{"compound": "trigonal CaV2O6 (calcium metavanadate)", "space_group": "#162", "method": "LAK", "remark": "doubtful: it includes the strain energy of another functional's geometry", "E_form [eV/atom]": -2.8, "lab value": "CaV2O6 (C2/m): formation enthalpy -2335.5 kJ/mol (298 K)"}
{"compound": "tetragonal BaRu2Sb2", "space_group": "#139", "method": "HSE", "remark": "doubtful: it includes the strain energy of another functional's geometry", "E_form [eV/atom]": -0.6}
{"compound": "orthorhombic Sc6IrCo5", "space_group": "#65", "method": "SevenNet-0 (machine-learned potential)", "E_form [eV/atom]": -0.5}
{"compound": "C16H12S2", "space_group": "P21", "method": "r2SCAN+D3(BJ)", "remark": "doubtful: the cell isn't fully relaxed", "E_form [eV/atom]": -0.1}